Calculations on H$_{3}$Na$_{2}$Rb [Immm] (under uniaxial strain of +1.5% in the [001] direction) with r2SCAN0 yield a calculated lowest direct bandgap of 5.108 eV, an E$_{strained}$ − E$_{unstrained}$ of 0.404 meV atom⁻¹ and an axial stress under uniaxial loading (tensile positive) of 0.468 GPa.